compound	case	method	remark	thermochemical threshold Eth(0 K) [eV]
the gas-phase ion-pair formation e⁻ + isoprene → CH2CHC(CH2)2⁺ (rearranged) + H⁻ + e⁻	parent molecule: 2-methyl-1,3-butadiene	PBE0-D3(BJ)//ωB97X-D3(BJ)	not checked against measurements	10.93
the gas-phase ion-pair formation e⁻ + AlH(OSiH3) → AlH⁺ + SiH3O⁻ + e⁻	-	r²SCAN-D4//ωB97X-D3(BJ)	not checked against measurements	9.38
polar dissociation of an isolated InBr₃(CO) molecule to InBr₃⁻ and CO⁺ by electron impact	-	CCSD(T)//ωB97X-D3(BJ)	not checked against measurements	11.87
the gas-phase ion-pair formation e⁻ + AsHBr2 → AsBr2⁺ + H⁻ + e⁻	-	ωB97M-V//ωB97X-D3(BJ)	not checked against measurements	10.38